Calculated properties

crystal & functional & shortest distance to an Nb atom at the transition state of the lowest-barrier hop [angstrom] & Δz from the clean surface's topmost atom, at the saddle point of the hop with the lowest activation energy [angstrom] & Bader charge at the saddle point for the most favorable hop [e] & magnitude of the Hirshfeld atomic spin population N↑ − N↓ of the adatom at the easiest hop's saddle point [Bohr magnetons] \\
\hline
a single In adatom on Nb(110) & r²SCAN+rVV10 & 2.88 & 2.39 & -0.07 & 0.00 \\